At the DFT-HSE06 level, Pu3Br3Cl5 (space group P-62m, hexagonal) shows a calculated minimum vertical gap between the valence and conduction bands of 0.19 eV. At the DFT-HSE06 level, YZrF7 (space group P21) shows a calculated minimum vertical gap between the valence and conduction bands of 8.43 eV and a calculated E_gap with SO coupling of 8.42 eV.